PBEsol run on Al2As4In3Sb (Imm2) finished: ΔE_f = -0.22 eV atom⁻¹
r²SCAN+SOC run on VPt4 (C2/m), W substituting for V, 1 in 6 (remark: doubtful: it includes the strain energy of another functional's geometry) finished: substitution energy = 0.68 eV
PBEsol run on CdCl6KSb (P312), neutral H_{i}, 27-atom host supercell finished: net magnetic moment of the simulation cell (spin only) = 1 μ_B, highest spin moment of any atom = 0.401 μ_B
rVV10 run on lead chloride (Fm-3m), neutral Cl_{i}, 24-site supercell, μ_Pb at the Pb-rich limit (remark: doubtful: the cell, or its vacuum, may be too small for this result) finished: energy of formation = 2.47 eV